Calculated properties

a Ga vacancy near the interface of pseudomorphic Al0.25Ga0.75N on GaN(0001), 3.6 Å into the GaN from interface 1, the Ga face, (0001), of GaN against Al0.25Ga0.75N, at a site bonded to 4 N by HISS (remark: one site in one model; the defect moves or rebonds away from this site; the same calculation in HSE06 missed its lab check) -> E(+3/0) − EV, with EV of GaN 1.07 eV
interstitial H near the interface of Si3N4 on GaN(1-100), 2.2 Å into the GaN from interface 2, bonded to 1 N at charge +1, bonded to 3 Ga at charge -1 by r2SCAN (remark: one site in one model; one charge is only metastable; its rebonding leaves an atom further out short of a bond; the defect moves or rebonds away from this site; the H stays a proton, with its electrons on the stack's own atoms; the same calculation in HSE06 missed its lab check) -> E(+1/0) − EV, with EV of GaN 2.63 eV
nitrogen vacancy near the interface of (1-100)-oriented GaN with SiO2, distance from interface 1 into the GaN: 0.5 Å by r2SCAN (remark: one site in one model; a metastable level in HSE06; includes a wider rearrangement of the stack; the same calculation in HSE06 missed its lab check) -> E(+2/+1) − EV, with EV of GaN 0.82 eV
an N vacancy with added 2 H near the interface of Al2O3 on GaN(0001), 0.9 Å into the GaN from interface 2, the N face, (000-1), of GaN against Al2O3 by r2SCAN (remark: one site in one model; the same calculation in HSE06 missed its lab check) -> E(+3/+1) − EV, with EV of GaN 1.66 eV
oxygen vacancy near the interface of (0001)-oriented GaN with HfO2, 3.0 Å into amorphous HfO2 from interface 1 (Ga face, (0001), of GaN), site bonded to 3 Hf by r2SCAN (remark: one site in one model; one charge is only metastable; the glass itself may hold the carrier; includes a wider rearrangement of the stack; the defect moves or rebonds away from this site; a lower structure may be missing; the same calculation in HSE06 missed its lab check) -> E(+2/+1) − EV, with EV of GaN 3.33 eV
nitrogen vacancy near the interface of (0001)-oriented GaN with Al2SiO5, 4.1 Å into the GaN from interface 1 (Ga-face (0001) GaN against Al2SiO5), site bonded to 4 Ga by r2SCAN (remark: one site in one model; one charge is only metastable; the same calculation in HSE06 missed its lab check) -> E(+3/+2) − EV, with EV of GaN -0.13 eV, E(+3/+1) − EV, with EV of GaN -0.13 eV, E(+2/+1) − EV, with EV of GaN -0.14 eV, E(0/-1) − EV, with EV of GaN 2.48 eV
V_Al near the Al0.5Ga0.5N/GaN(0001) interface, with the Al0.5Ga0.5N pseudomorphic, 3.5 Å into the Al0.5Ga0.5N from interface 2, the N-face (000-1) of GaN against Al0.5Ga0.5N, site bonded to 4 N by TASK (remark: one site in one model; one charge is only metastable; the defect moves or rebonds away from this site; a broken-symmetry spin state; the same calculation in HSE06 missed its lab check) -> E(+2/+1) − EV, with EV of GaN -0.37 eV